Calculated properties

[vdW-DF] MgZr2ScRu2 [I4/mmm] (remark: doubtful: it includes the strain energy of another functional's geometry): energy relative to the I4mm ordering = -4.829 meV/atom